Computed values

## hydroxylated (-111) face of monoclinic-phase ZrO2 bearing 4.5 bridging OH groups per square nanometer, surface Zr atom (bonded to 6 O, and to O of the adsorbate; 1.2 Å below the adsorbate-free surface's top heavy atom) beside adsorbed atomic O, coverage 0.75 per nm²
PBEsol ΔSCF on r2SCAN+rVV10 geometries results
remark: its lab check passed, but had no case like this; its calibration, in a metal, may not carry over; a bond of the surface opens; less sure for a transition metal in a compound
Zr 3d5/2 BE (vs. E_vac of the adsorbate-free surface, one-point calibration to experiment): 186.26 eV